With r2SCAN-D4/SMD//B3LYP-D4, we obtain for aqueous Si-Ge scission with F⁻ as the etching species (Si(GeH₃)(OH)F-GeH₃ cluster for SiGe) (extra explicit waters: 3, etchant: 1 M, mechanism: associative) (remark: this method missed its lab check; the change with temperature is unreliable; ωB97M-V's barriers for Ge and SiGe are far above those from measured etch rates) a log10 of the Eyring rate per bond in s⁻¹ (80 °C, 1 mol/L of etchant) of 7.7.

With ωB97M-V/C-PCM//B3LYP-D4, we obtain for acidic Al–N hydrolysis (cluster: AlCl₂(H₂O)-NH₂, model for: AlN, etchant: aq. H₃O⁺) (hydrolysis in 1 M etchant with 3 extra explicit solvent waters) (remark: this method missed its lab check; the change with temperature is unreliable; the metal has fewer neighbors than in many solids, so may react far more easily than its film; the metal may hold too few waters; ωB97M-V's barriers on metals are below measured ones) a log10 of the Eyring rate per bond in s⁻¹ (80 °C, 1 mol/L of etchant) of 3.8 and a log10 of the Eyring rate per bond in s⁻¹ (160 °C, 1 mol/L of etchant) of 5.6.

Calculations on Ga–P oxidation by H₂O₂(aq) in GaP modeled as the Ga(OH)₂(H₂O)-PH₂ cluster (extra explicit H2O: 3, etchant: 1 mol/L, reaction type: multistep oxidation) with r2SCAN-D4/SMD//B3LYP-D4 (remark: this method missed its lab check; the change with temperature is unreliable; the metal has fewer neighbors than in many solids, so may react far more easily than its film; the metal may hold too few waters; ωB97M-V's barriers on metals are below measured ones) yield a log10 of the Eyring rate per bond in s⁻¹ (80 °C, 1 mol/L of etchant) of 3.5.

With ωB97M-V/C-PCM//B3LYP-D4, we obtain for Si-H bond oxidation by H₂O₂ together with F⁻ in water, with the Si(SiH₃)₂(OH)-H cluster representing silicon (stepwise oxidation mechanism, with 3 additional explicit waters, etchant as a preformed complex at 1 M) (remark: this method missed its lab check; the change with temperature is unreliable) a log10 of the Eyring rate per bond in s⁻¹ (80 °C, 1 mol/L of preassociated etchant) of -1.9.

Calculations on Si–O bond cleavage in SiF₃-OSi(OH)₃ (a cluster model of SiO₂) by HF in aqueous solution (extra explicit waters: 6, etchant: 1 M, mechanism: associative) with ωB97M-V/C-PCM//B3LYP-D4 (remark: this method missed its lab check; the change with temperature is unreliable) yield a log10 of the Eyring rate per bond in s⁻¹ (80 °C, 1 mol/L of etchant) of 5.6.

Calculations on the aqueous cleavage of the Si-O bond of Si(OH)3-OB(OH)2 (a cluster model of borosilicate glass) by HO2⁻ (keeping its O-O bond) (extra explicit waters: 3, etchant: 1 M, mechanism: associative) with PBE0-D3(BJ)/SMD//B3LYP-D4 (remark: this method missed its lab check; the change with temperature is unreliable) yield a log10 of the Eyring rate per bond in s⁻¹ (80 °C, 1 mol/L of etchant) of 4.0.

With PBE0-D3(BJ)/SMD//B3LYP-D4, we obtain for the Ti-O bond-breaking step in wet etching of TiO₂ (modeled by the Ti(OH)₃-OTi(OH)₃ cluster) by liquid water (pure-water hydrolysis, 2 explicit water molecules added) (remark: this method missed its lab check; the change with temperature is unreliable; the metal has fewer neighbors than in many solids, so may react far more easily than its film; the metal may hold too few waters; ωB97M-V's barriers on metals are below measured ones; forms with a further bridge, which can be much lower, were left out) a log10 of the Eyring rate per bond in s⁻¹ (80 °C, in pure water) of 3.6 and a log10 of the Eyring rate per bond in s⁻¹ (160 °C, in pure water) of 3.6.

With LC-ωPBE-D3(BJ)/SMD//B3LYP-D4, we obtain for the water-phase oxidation of Si-H in the SiGe model cluster SiH₂(GeH₃)-H by H₂O₂ with HF (stepwise oxidation mechanism, with 3 additional explicit waters, etchant as a preformed complex at 1 M) (remark: this method missed its lab check; the change with temperature is unreliable) a log10 of the Eyring rate per bond in s⁻¹ (80 °C, 1 mol/L of preassociated etchant) of -12.1.

Calculations on aqueous Si-N bond cleavage of SiF₂-NH in the SiF₂NH(SiH₂NH)₂ ring (silicon nitride cluster model) by HF with H₃O⁺ (associative route in 1 M pre-associated etchant with 3 extra explicit solvent waters) with ωB97M-V/C-PCM//B3LYP-D4 (remark: this method missed its lab check; the change with temperature is unreliable; ωB97M-V's Si-N barriers are far below those from measured etch rates) yield a log10 of the Eyring rate per bond in s⁻¹ (80 °C, 1 mol/L of preassociated etchant) of 8.0.

Calculations on the aqueous cleavage of the Nb-O bond of NbO(OH)2-ONbO(OH)2 (a cluster model of Nb2O5) by HF (3 further explicit waters, etchant at 1 mol/L, a path on which the metal first binds the new group) with LC-ωPBE-D3(BJ)/SMD//B3LYP-D4 (remark: this method missed its lab check; the change with temperature is unreliable; the metal has fewer neighbors than in many solids, so may react far more easily than its film; the metal may hold too few waters; ωB97M-V's barriers on metals are below measured ones; forms with a further bridge, which can be much lower, were left out) yield a log10 of the Eyring rate per bond in s⁻¹ (80 °C, 1 mol/L of etchant) of 7.8.

With LC-ωPBE-D3(BJ)/SMD//B3LYP-D4, we obtain for Cd–Te bond cleavage in Cd(OH)(H₂O)₂-TeH (a cluster model of CdTe) by HBr in aqueous solution (3 additional explicit water molecules, 1 M preassociated etchant, incoming ligand binds to the metal first) (remark: this method missed its lab check; the change with temperature is unreliable; the metal has fewer neighbors than in many solids, so may react far more easily than its film; the metal may hold too few waters; ωB97M-V's barriers on metals are below measured ones) a log10 of the Eyring rate per bond in s⁻¹ (80 °C, 1 mol/L of preassociated etchant) of 5.5.

Calculations on the aqueous cleavage of the Si-O bond of SiH(CH3)2-OSiH3 (a cluster model of a silylated oxide or low-k film) by OH⁻ (3 further explicit waters, etchant at 1 mol/L, associative path) with ωB97M-V/C-PCM//B3LYP-D4 (remark: this method missed its lab check; the change with temperature is unreliable) yield a log10 of the Eyring rate per bond in s⁻¹ (80 °C, 1 mol/L of etchant) of 3.4.